formula, symmetry, case, theory, remark, result
Ga5N2As3, C2, -, r²SCAN, -, computed width of the largest electronic gap close to EF 0.608 eV; computed occupied-unoccupied gap 0.608 eV
Rb2AgCoCl6, P-3m1, -, PET-OMat-S (machine-learned potential), without LO-TO splitting, top zone-centre optical mode 311 cm-1
tetragonal LaIrSbO, "P4/nmm, tetragonal", -, LDA, doubtful: it includes the strain energy of another functional's geometry, heat of formation -1.89 eV per atom
cubic cesium thallium manganese chloride (Cs2TlMnCl6), "Fm-3m, cubic", "neutral Tl_Cs defect, 40-atom cell, chemical potentials of the pure elements", LDA, doubtful: it includes the strain energy of another functional's geometry, E_form 2.99 eV
TlCr5S8, C2/m, "neutral Cr vacancy (site 1 of 3), 28-atom cell", PBEsol+DMFT, not the ground state, largest lasting magnetic moment of any d shell in the paramagnetic regime 3.025 Bohr magnetons; largest instantaneous d-electron local moment 3.268 Bohr magnetons
rhombohedral Sc4C2Bi, "R-3m, rhombohedral", -, r²SCAN, -, length of lattice vector a 3.393 Å; cell length c 39.15 Å
TaNb2AlB8, P6/mmm, "W substituting for Ta, 1 in 4", r²SCAN, -, length of lattice vector a 3.045 Å; cell length c 13.49 Å; average distance from the dopant site to its 12 nearest neighbors 2.417 Å; change in cell volume per atom -0.322 %
Pd2In3, P-3m1, -, GGA-PBEsol, -, density of states within about 0.4 eV of the Fermi energy 0.286 states/eV per atom
tetragonal intermetallic Hf2MnIr, "P4/mmm, tetragonal", "Co_Ir defect, 1/8 substitution", N12, -, density of states within about 0.4 eV of the Fermi energy 0.498 states/eV per atom; spin polarization around the Fermi energy 2.74 %; total magnetization of the cell 0.634 Bohr magnetons; maximum spin magnetic moment on a single atom 0.739 Bohr magnetons
hexagonal cobalt nickel indium antimonide (CoNi2InSb), "P-6m2, hexagonal", "neutral Ni_Sb defect, 30 atoms per supercell", r²SCAN, "doubtful: the cells may be in different spin or electronic states, so their differences needn't come from the stated change", density of states within about 0.4 eV of the Fermi energy 0.768 states/eV per atom
monoclinic intermetallic LaY5Bi6, "C2/m, monoclinic", -, GGA-PBEsol, -, min. optical phonon freq. at Γ (imag. as negative) 51.86 cm-1
rhombohedral intermetallic SrCa3Pt2Pd, "R3m, rhombohedral", -, r2SCAN+SOC, -, density of states within about 0.4 eV of the Fermi energy 0.299 states/eV per atom; ΔE_mix vs. R-3m Ca4Pt2Pd and R-3m Sr4Pt2Pd 3.610 meV atom⁻¹